When AgSbSn (R-3m) is calculated with PBEsol (remark: doubtful), the density of states within about 0.2 eV of the Fermi energy is 0.291 states/eV per atom.

When C$_4$H$_{10}$N$_{12}$O$_8$ (C2/c) is calculated with rVV10 (remark: doubtful: the k-points may have missed a band edge, or a crossing of bands), the harmonic mean of the directional hole effective masses is 2.358 m_0.

We ran vdW-DF2 on Tl$_2$NbO$_3$F (I4mm) (remark: doubtful) and found that its electron band mass is 0.49 m_0.

We ran PBEsol+DMFT on CrTeBr (C2/m) and found that its calculated band gap is 0.58 eV.